At the r2SCAN meta-GGA level, VCo2Pb (#225) shows a transverse speed of sound in a polycrystal of 2.042 km/s and an elastic Debye temperature of 284.4 K.
According to SOGGA11-X, CuAsSe (#60) has a calculated smallest direct gap of 2.213 eV.